According to RPBE, the Mo dopant at a twin boundary on the (21-31) plane of hcp ruthenium (1.07 at/nm² of solute) (remark: the same calculation in r2SCAN missed its lab check) has a segregation energy from its most stable site in bulk Ru (negative if bound) (most stable site) of -0.28 eV.